Computed values

When an O atom (bonded to 2 In and 1 Ga; 3.88 Å from the defect) at an O vacancy holding two H (charge +2; as one H on metal and a hydroxyl; the missing O was bonded to 2 In and 2 Ga; nearest metals Ga at 2.0 Å, In at 2.3 Å, Ga at 2.3 Å, In at 3.0 Å and In at 3.3 Å) in non-crystalline In-Ga oxide of metal composition In:Ga = 1:1 is calculated with HSE06 on r2SCAN geometries (remark: such values missed their lab check; a learned potential made the glass), the electric quadrupole coupling constant C_Q of the O-17 nucleus is 4.87 MHz.

When an O atom (bonded to 1 Ga and 2 Zn; 3.03 Å from the defect) at an O vacancy holding two H (charge 0; as two H on metals; the missing O was bonded to 1 In, 1 Ga and 1 Zn; nearest metals Ga at 1.7 Å, Zn at 2.0 Å, In at 2.6 Å, Zn at 3.0 Å and In at 3.6 Å) in amorphous InGaZnO4 of low density (5.24 g/cm³) is calculated with DFT-r2SCAN (remark: such values missed their lab check; a learned potential made the glass; includes a lasting rearrangement of the glass), the electric quadrupole coupling constant C_Q of the O-17 nucleus is 4.22 MHz and the electric field gradient asymmetry parameter is 0.68.

When an O atom (bonded to 3 In; 3.58 Å from the defect) at an O vacancy holding two H (charge 0; as two H on metals; the missing O was bonded to 3 In; nearest metals In at 2.2 Å, In at 2.3 Å, In at 2.4 Å, In at 3.2 Å and In at 3.2 Å) in In2O3 in the amorphous phase is calculated with LAK on r2SCAN geometries (remark: such values missed their lab check; a learned potential made the glass), the electric quadrupole coupling constant C_Q of the O-17 nucleus is 4.20 MHz.

We ran HSE06 on r2SCAN geometries on an O atom (bonded to 3 Ga; 3.82 Å from the defect) at interstitial H (charge -1; as a hydroxyl; nearest metals Ga at 2.5 Å, Ga at 2.6 Å, Ga at 3.1 Å, Ga at 3.1 Å and Ga at 3.2 Å) in Ga2O3 in the amorphous phase (remark: such values missed their lab check; a learned potential made the glass; metals trap two of the electrons; includes a lasting rearrangement of the glass) and found that its electric quadrupole coupling constant C_Q of the O-17 nucleus is 6.19 MHz.

When an O atom (bonded to 4 In at 2.15 to 2.23 Å) in non-crystalline In-Zn oxide of metal composition In:Zn = 5:1 (no defects, quench #3) is calculated with LAK on r2SCAN geometries (remark: such values missed their lab check; a learned potential made the glass), the electric quadrupole coupling constant C_Q of the O-17 nucleus is -2.60 MHz.

When an O atom (bonded to 3 In at 2.05 to 2.19 Å) in amorphous In-Ga-Zn oxide (In:Ga:Zn = 10:1:1) (defect-free, quenched sample 6) is calculated with r2SCAN with semicore states (remark: such values missed their lab check; a learned potential made the glass), the electric quadrupole coupling constant C_Q of the O-17 nucleus is 3.40 MHz.

We ran LAK on r2SCAN geometries on an O atom (bonded to 1 In and 2 Ga; 3.17 Å from the defect) at an O vacancy holding two H (charge +2; as one H on metal and a hydroxyl; the missing O was bonded to 1 In, 1 Ga and 1 Zn; nearest metals Zn at 1.9 Å, Ga at 2.1 Å, In at 2.9 Å, Ga at 3.3 Å and Ga at 3.3 Å) in non-crystalline In–Ga–Zn oxide with [In]:[Ga]:[Zn] = 1:2:1 (remark: such values missed their lab check; a learned potential made the glass) and found that its electric quadrupole coupling constant C_Q of the O-17 nucleus is 6.42 MHz.

We ran LAK on r2SCAN geometries on an O atom (bonded to 2 In and 2 Zn at 2.01 to 2.15 Å) in amorphous In-Ga-Zn oxide (In:Ga:Zn = 1:1:4) (defect-free, quenched sample 5) (remark: such values missed their lab check; a learned potential made the glass) and found that its electric quadrupole coupling constant C_Q of the O-17 nucleus is 1.69 MHz.

When an O atom (bonded to 3 Ga; 3.05 Å from the defect) at an O vacancy with one H 4.3 Å away (charge +1; as H on metal; the missing O was bonded to 1 In and 2 Ga; the metals nearest to the vacant site are Ga at 1.9 Å, In at 2.0 Å, Ga at 2.3 Å, In at 2.9 Å and Ga at 3.5 Å) in non-crystalline In-Ga oxide of metal composition In:Ga = 1:2 is calculated with DFT-r2SCAN (remark: such values missed their lab check; a learned potential made the glass), the electric quadrupole coupling constant C_Q of the O-17 nucleus is 6.46 MHz and the electric field gradient asymmetry parameter is 0.23.

When an O atom (bonded to 1 In and 2 Ga; 2.71 Å from the defect) at an O vacancy holding one H (charge +1; as H on metal; the missing O was bonded to 2 Ga and 1 Zn; nearest metals Ga at 1.7 Å, Ga at 1.7 Å, Zn at 2.6 Å, Ga at 3.5 Å and Zn at 3.5 Å) in non-crystalline In–Ga–Zn oxide with [In]:[Ga]:[Zn] = 2:3:1 is calculated with DFT-r2SCAN (remark: such values missed their lab check; a learned potential made the glass; includes a lasting rearrangement of the glass), the electric quadrupole coupling constant C_Q of the O-17 nucleus is 4.81 MHz and the electric field gradient asymmetry parameter is 0.39.

We ran HSE06 on r2SCAN geometries on an O atom (bonded to 3 In and 1 Zn; 3.65 Å from the defect) at interstitial H (charge +1; as a hydroxyl; nearest metals In at 2.6 Å, In at 2.6 Å, Ga at 2.6 Å, Ga at 2.7 Å and In at 3.0 Å) in amorphous In-Ga-Zn oxide (In:Ga:Zn = 3:2:1) (remark: such values missed their lab check; a learned potential made the glass) and found that its electric quadrupole coupling constant C_Q of the O-17 nucleus is -1.60 MHz.

When an O atom (bonded to 1 In and 3 Zn; 3.30 Å from the defect) at interstitial H (charge -1; as a hydroxyl; nearest metals Zn at 2.2 Å, Zn at 2.2 Å, Zn at 2.6 Å, In at 2.7 Å and In at 2.9 Å) in non-crystalline In-Zn oxide of metal composition In:Zn = 1:2 is calculated with HSE06 on r2SCAN geometries (remark: such values missed their lab check; a learned potential made the glass; it may ionize in a larger cell; metals trap two of the electrons, and in HSE06 such forms are almost never as stable as charge +1), the electric quadrupole coupling constant C_Q of the O-17 nucleus is -1.50 MHz.

We ran LAK on r2SCAN geometries on an O atom (neighbours Ga at 1.88 Å (which has 4 O), Zn at 2.01 Å (4 O), Zn at 2.04 Å (4 O), Zn at 2.07 Å (4 O); 3.14 Å from the defect) at an O vacancy (charge +2; the missing O was bonded to 2 Ga and 1 Zn; nearest metals Ga at 3.0 Å, Zn at 3.0 Å, Ga at 3.0 Å, Ga at 3.0 Å and Ga at 3.7 Å) in amorphous Ga-Zn oxide (Ga:Zn = 1:1) (remark: such values missed their lab check; a learned potential made the glass; includes a lasting rearrangement of the glass) and found that its electric quadrupole coupling constant C_Q of the O-17 nucleus is 2.66 MHz and its electric field gradient asymmetry parameter is 0.88.

When an O atom (bonded to 2 In and 1 Ga at 1.91 to 2.16 Å) in non-crystalline In–Ga–Zn oxide with [In]:[Ga]:[Zn] = 1:4:1 (no defects, quench #3) is calculated with LAK on r2SCAN geometries (remark: such values missed their lab check; a learned potential made the glass), the electric quadrupole coupling constant C_Q of the O-17 nucleus is 4.31 MHz.

When an O atom (neighbours In at 2.07 Å (which has 5 O), In at 2.12 Å (4 O), In at 2.16 Å (5 O); 2.63 Å from the defect) at interstitial H (charge -1; as H on metal; nearest metals Ga at 1.6 Å, In at 2.1 Å, In at 2.9 Å, Zn at 3.4 Å and Ga at 3.7 Å) in amorphous In-Ga-Zn oxide (In:Ga:Zn = 2:1:3) is calculated with DFT-r2SCAN (remark: such values missed their lab check; a learned potential made the glass; usually not the lowest form at this charge; includes a lasting rearrangement of the glass), the electric quadrupole coupling constant C_Q of the O-17 nucleus is 5.57 MHz and the electric field gradient asymmetry parameter is 0.61.

When an O atom (bonded to 3 Ga; 1.93 Å from the defect) at interstitial H (charge +1; as a hydroxyl; nearest metals Zn at 2.3 Å, Ga at 2.4 Å, Ga at 2.9 Å, Zn at 3.0 Å and Ga at 3.1 Å) in non-crystalline Ga-Zn oxide of metal composition Ga:Zn = 2:1 is calculated with HSE06 on r2SCAN geometries (remark: such values missed their lab check; a learned potential made the glass; includes a lasting rearrangement of the glass), the electric quadrupole coupling constant C_Q of the O-17 nucleus is 4.27 MHz.